DFT results

| compound | space group | case | functional | calculated band gap [eV] |
|---|---|---|---|---|
| (100) monoclinic Ni4ZnAl surface | #12 | 11.5 Å thick film | GGA-PBEsol | 0.00 |